First-principles data

When the rhombohedral AlO$_{3}$V(0001) surface in R-3, no. 148 (13.6 Å thin film) is calculated with DFT-r2SCAN, the net moment is 0.4 μB/atom.
When a (0001)-oriented slab of Si$_{2}$V (slab thickness of about 10 Å) is calculated with WC, the net moment is 0.2 μB/atom.
We ran DFT-PBE on a (111)-oriented slab of Fe$_{3}$Ni (thickness of about 8 Å, with substitution of the outermost Fe by Mo) and found that its net moment is 0.6 μB/atom.
When orthorhombic F$_{4}$MgNi in Cmmm, no. 65 is calculated with LDA+U, the net moment is 0.3 μB/atom.
When a (100) film of ThPd2Si2 (about 10 Å thick, with Mn for the outermost Pd) is calculated with DFT-r2SCAN, the net moment is 0.6 μB/atom.
We ran DFT (LDA) on a sheet of MnPS3 in C2/m (2 layers) (remark: not the ground state) and found that its net moment is 1.0 μB/atom.
We ran DFT (LDA) on the tetragonal GaMnNi$_{2}$(100) surface in I4/mmm, no. 139 (5.6 Å thin film) and found that its net moment is 1.1 μB/atom.
We ran rVV10 on a nanosheet of monoclinic FeH$_{4}$MnO$_{4}$ in P2/m, no. 10 (thickness 1 layer) (remark: not the ground state) and found that its net moment is 0.9 μB/atom.
We ran DFT-PBE on a nanosheet of FeNiS$_{2}$ and found that its net moment is 0.3 μB/atom.
When the rhombohedral NiPd(10-10) surface in R-3m, no. 166 (5.4 Å thin film) is calculated with DFT-PBEsol, the net moment is 0.6 μB/atom.
When the (110) surface of HfCoSi in F-43m (10.1 Å film) is calculated with DFT-PBEsol, the net moment is 0.0 μB/atom.
We ran DFT-PBE on trigonal Ni$_{2}$Pd in P-3m1, no. 164 and found that its net moment is 0.5 μB/atom.
When the L12 FeNi$_{3}$(111) surface (4.0 Å thin film) is calculated with DFT (LDA), the net moment is 1.2 μB/atom.
We ran DFT-PBE on tetragonal AlCo$_{2}$Ni in I4/mmm, no. 139 and found that its net moment is 0.7 μB/atom.
We ran DFT-PBE on the (11-20) surface of GdEuO2 in R3m (5.7 Å film) and found that its net moment is 3.6 μB/atom.
When BaCu2B2O6 in I4/mcm is calculated with DFT-PBE (remark: not the ground state), the net moment is 0.2 μB/atom.
We ran DFT-PBE on the (110) surface of Fe2CoNi in P4/mmm (8.2 Å film) and found that its net moment is 2.0 μB/atom.
When the (110) surface of CoPtAgAl in F-43m (6.4 Å film) is calculated with DFT-r2SCAN (remark: doubtful), the net moment is 0.4 μB/atom.
We ran DFT-PBEsol on orthorhombic CrMn$_{2}$Se$_{3}$ in Immm, no. 71 and found that its net moment is 2.1 μB/atom.
When the trigonal Co$_{2}$Fe(11-20) surface in P-3m1, no. 164 (4.9 Å thin film) is calculated with DFT-PBEsol, the net moment is 2.1 μB/atom.
We ran DFT-PBE on monoclinic MnSb$_{4}$ in C2/m, no. 12 and found that its net moment is 0.5 μB/atom.
When the (11-20) surface of CuFeOSe in P3m1 (7.0 Å film) is calculated with DFT-PBE (remark: not the ground state), the net moment is 1.0 μB/atom.
We ran vdW-DF-cx on a (111) slab of isoferroplatinum (FePt$_{3}$) (4.5 Å thin film) (remark: not the ground state) and found that its net moment is 1.0 μB/atom.
When the (110) surface of MnFePdNi in P4mm (7.6 Å film) is calculated with optB88-vdW, the net moment is 1.9 μB/atom.